formula  space group  theory  width of hyperbolic range [eV]  mean interband ε2 from 800 to 2500 nm
Cu1 Sb1  Cmcm, orthorhombic  DFT-r2SCAN  1.44  26
Ga1 Ir4 Sc3  Pmmm, orthorhombic  DFT-r2SCAN  0.00  57
Hf1 Mg15  P-6m2, hexagonal  DFT-r2SCAN  0.00  82
Bi1 Ga2 Y5  I4/mcm, tetragonal  DFT-r2SCAN  0.00  24
Au1 C2 Nb4 Se1  P-6m2, hexagonal  DFT-r2SCAN  0.00  52
La3 N4 Zr1  Cmmm, orthorhombic  DFT-r2SCAN  0.00  1.5
Ba1 Cu3 Ni2  Cmcm, orthorhombic  DFT-r2SCAN  0.00  37
Ag1 Au3 La2  Fmmm, orthorhombic  DFT-r2SCAN  0.00  36
Al3 Mg2 Pt2  C2/m, monoclinic  DFT-r2SCAN  0.00  29
Ba2 Bi4 In1  I4/mmm, tetragonal  r2SCAN+rVV10  0.20  27
Bi2 In5  C2/m, monoclinic  r2SCAN+rVV10  0.00  65
Ba1 Ni3 Zn2  P6/mmm, hexagonal  DFT-r2SCAN  0.00  31
Au4 Ta1  I4/mmm, tetragonal  DFT-r2SCAN  0.00  33
As1 Br4 Ra4  C2/m, monoclinic  r2SCAN+rVV10  0.26  1.6
Sc2Mg2AgAu2Zn  P-4m2  DFT-r2SCAN  0.00  35
Ir8 Mg3 Sc1  P3m1, trigonal  DFT-r2SCAN  0.00  45